formula & space group & functional & result \\
\hline
rhombohedral ordered K0.25Li0.75BO2 & R-3 & r²SCAN shifted to the HSE06 gap & onset of direct absorption at 1 per μm 7.52 eV; computed onset above band gap 0.40 eV; onset of direct absorption at 10 per μm 8.50 eV; direct absorption at 589 nm 0.00 per μm; efficiency of an ideal solar cell 0.5 μm thick by direct absorption 0.0 % \\
tetragonal Co5Nb4Sb5 & I-4 & r²SCAN & elastic constant (C11) 266 GPa; elastic constant (C12) 95.4 GPa; elastic constant (C13) 90.9 GPa; elastic constant (C33) 285 GPa; elastic constant (C44) 78.8 GPa; elastic constant (C66) 79.7 GPa \\
orthorhombic Ge2La3Zn3 & Cmcm & r²SCAN & absorption of a small sphere in water (400 to 700 nm) 16 μm²/μm³; absorption of a small sphere in water (700 to 1350 nm) 5.7 μm²/μm³ \\
Ba3Pd2Ge4 & C2/m & r²SCAN & colour CIELAB (L*) 71; colour CIELAB (a*) 1; colour CIELAB (b*) 4; colour CIELAB (C*) 5 \\
Li5MnH8 & Cmmm & HSE06 & computed least direct gap 2.85 eV \\
cubic InMg3Pt2 & Fd-3m & r²SCAN & interband ε2 (3 eV) 12; interband ε2 (5 eV) 4.1 \\
orthorhombic AlPt2Sr & Pnma & r²SCAN & colour CIELAB (L*) 80; colour CIELAB (a*) 1; colour CIELAB (b*) 0.00; colour CIELAB (C*) 1 \\
rhombohedral Al3CrTa2 & R-3m & r²SCAN & colour CIELAB (L*) 79; colour CIELAB (a*) 0.00; colour CIELAB (b*) 2; colour CIELAB (C*) 2 \\
orthorhombic CrSe3Y & Pnma & r²SCAN & bulk over shear modulus 1.69; longitudinal sound speed 4.57 km/s; transverse sound speed 2.63 km/s; mean sound speed 2.92 km/s; Debye temperature 312 K; minimum lattice thermal conductivity 0.71 W/(m K) \\
trigonal IrNiO6Pt & P-31c & r²SCAN+U & computed band gap 0.00 eV \\
tetragonal Al5Zn2Zr & I4/mmm & r²SCAN & absorption of a small sphere in water (400 to 700 nm) 9.1 μm²/μm³; absorption of a small sphere in water (700 to 1350 nm) 2.8 μm²/μm³ \\
orthorhombic Al3La2Pd4 & Cmce & r²SCAN & electrons per atom (filled shells, Al 3p) 2.1; band centre from the Fermi level (filled shells, Al 3p) -2.84 eV \\
orthorhombic AgAlO6Se2 & Pna2_1 & r²SCAN & energy of formation -1.38 eV/atom \\
CrVO4-type InPO4 & Cmcm & r²SCAN + SOC & valence spin splitting 0.00 meV; valence spin splitting coefficient α 0.00 eV Å; conduction spin splitting 0.00 meV; conduction spin splitting coefficient α 0.00 eV Å \\
C10H12N2NiO6S2 & P-1 & r²SCAN+rVV10 & mean electron mass 7.70 m_e \\
orthorhombic NiSiSr & Pnma & r²SCAN & absorption of a small sphere in water (400 to 700 nm) 26 μm²/μm³; absorption of a small sphere in water (700 to 1350 nm) 7.9 μm²/μm³ \\
YPSe & Pnma & r²SCAN & nearest neighbours (P–P) 2.25 Å; nearest neighbours (Y–Se) 2.84 Å \\
hexagonal Cd2Ce & P6/mmm & r²SCAN & plasma frequency 3.92 eV; rms Fermi velocity 5.02 ×10⁵ m/s; resistivity times mean free path 17.1 ×10⁻¹⁶ Ω m²; lowest plasma frequency 2.89 eV; highest plasma frequency 5.43 eV; resistivity times mean free path along best axis 9.22 ×10⁻¹⁶ Ω m² \\
tetragonal Al2Au9Ca & I4_1/amd & r²SCAN & resistivity times mean free path along worst axis 18.3 ×10⁻¹⁶ Ω m² \\
monoclinic Cl6HgMnNa & C2/c & r²SCAN+U+rVV10 & energy of formation -1.25 eV/atom \\
monoclinic CuO4Os & P2/c & r²SCAN & volume 10.5 Å³/atom \\
tetragonal CuGa2Se4 & P-42m & r²SCAN & band centre from the Fermi level (filled shells, Se 4p) -2.75 eV \\
tetragonal As3NiRh4Y2 & P-4m2 & r²SCAN & volume 17.0 Å³/atom \\
orthorhombic AuIrTi & Cmcm & r²SCAN & absorption of a small sphere in water (400 to 700 nm) 8.6 μm²/μm³; absorption of a small sphere in water (700 to 1350 nm) 2.9 μm²/μm³ \\
rhombohedral Al6AuDy2Si4 & R-3m & r²SCAN & resistivity times mean free path along worst axis 210 ×10⁻¹⁶ Ω m² \\
monoclinic zinc metavanadate (ZnV2O6) & C2/c & r²SCAN & field gradient Vzz (Zn) 0.46 ×10²¹ V/m²; field gradient's asymmetry (Zn) 0.76; quadrupole coupling size (Zn) 1.35 MHz; highest NQR line (Zn) 0.372 MHz; field gradient Vzz (V) 4.42 ×10²¹ V/m²; field gradient's asymmetry (V) 0.72 \\
monoclinic Bi4MgS7 & Cm & r²SCAN+rVV10 & mean Bader charge (Bi) 1.37 e; mean Bader charge (Mg) 1.70 e; mean Bader charge (S) -1.03 e \\
calcium ferrite-type strontium scandate & - & r²SCAN & electron mass (along b) 0.54 m_e; electron mass (along c) 1.1 m_e; electron mass (along a) 1.7 m_e \\
monoclinic MoNa2O6Pa & C2/m & r²SCAN & quadrupole coupling size (Mo) 1.27 MHz; highest NQR line (Mo) 0.359 MHz \\
hexagonal Al3CuNi2Zr3 & P-62m & r²SCAN & electrons per atom (filled shells, Zr 4d) 3.1; band centre from the Fermi level (filled shells, Zr 4d) -2.42 eV; electrons per atom (filled shells, Ni 3d) 8.8; band centre from the Fermi level (filled shells, Ni 3d) -2.42 eV; electrons per atom (filled shells, Cu 3d) 9.7; band centre from the Fermi level (filled shells, Cu 3d) -4.31 eV \\
BaMo2O2(P2O7)2 & P21/c & r²SCAN+U & quadrupole coupling size (Mo) 2.38 MHz; highest NQR line (Mo) 0.646 MHz \\
Rh4IrAl5 & P4/mmm & r²SCAN & interband ε2 (0.5 eV) 18; interband ε2 (0.75 eV) 22; interband ε2 (1 eV) 22; interband ε2 (1.25 eV) 20; interband ε2 (1.5 eV) 18; interband ε2 (2 eV) 14 \\